Computed values

Crystal	Functional	Remark	Harmonic Gibbs free energy of adsorption at 10 Pa and 200 °C [eV]	Harmonic Gibbs free energy of adsorption at 10 Pa and 300 °C [eV]	Harmonic Gibbs free energy of adsorption at 10 Pa and 400 °C [eV]
MoF₅/t-MoSi₂(112) (Si-terminated)	rev-vdW-DF2	this method missed its lab check on binding energies	-1.32	-1.03	-0.74
Mo(321) with adsorbed MoOF₃	optB88-vdW//rev-vdW-DF2	the same calculation in rev-vdW-DF2 missed its lab check on binding energies	-3.74	-3.43	-3.11
AlCl2I adsorbed on Al/Sc-terminated Al3Sc(111)	r²SCAN+rVV10//rev-vdW-DF2	the same calculation in rev-vdW-DF2 missed its lab check on binding energies; some starts fell apart, so it may be short-lived	-0.95	-0.70	-0.44
WOF3 adsorbed on Si-terminated tetragonal WSi2(112)	rev-vdW-DF2	this method missed its lab check on binding energies; some starts fell apart, so it may be short-lived	-1.84	-1.53	-1.23
Cu(111) with adsorbed Al(CH₃)₃	optB88-vdW//rev-vdW-DF2	the same calculation in rev-vdW-DF2 missed its lab check on binding energies	0.37	0.61	0.86
Ni(111) with adsorbed (CH₃)₂NNH₂	rev-vdW-DF2	this method missed its lab check on binding energies	-0.05	0.23	0.49
SiCl3N(CH3)2 adsorbed on Si-terminated PtSi(011) (axes b < a < c)	r²SCAN+rVV10//rev-vdW-DF2	the same calculation in rev-vdW-DF2 missed its lab check on binding energies	0.36	0.66	0.95
adsorbed Al(CH₂CHCH₂)(N(CH₃)₂)2 on RhAl(110) (Al/Rh termination)	rev-vdW-DF2	this method missed its lab check on binding energies	-1.47	-1.11	-0.76
NO adsorbed on Co/Si-terminated CoSi(100)	rev-vdW-DF2	this method missed its lab check on binding energies	-1.34	-1.11	-0.88
cyclo[C(CH₂CH₃)(SiCl₃)CHCHCHCH] adsorbate on the Si-terminated IrSi(011) facet (axes b < a < c)	optB88-vdW//rev-vdW-DF2	the same calculation in rev-vdW-DF2 missed its lab check on binding energies	-0.25	0.08	0.40
SiCl₂I₂ adsorbed on δ-Ni₂Si(100) (b < a < c setting) with Ni termination	optB88-vdW//rev-vdW-DF2	the same calculation in rev-vdW-DF2 missed its lab check on binding energies; some starts fell apart, so it may be short-lived	-0.36	-0.09	0.18
adsorbed Cl atom on Ti₅Si₃(0001) with mixed Si–Ti termination	r²SCAN+rVV10//rev-vdW-DF2	the same calculation in rev-vdW-DF2 missed its lab check on binding energies; run without spin, with rev-vdW-DF2's change with spin added; the program warned about an electronic state	-4.19	-3.97	-3.76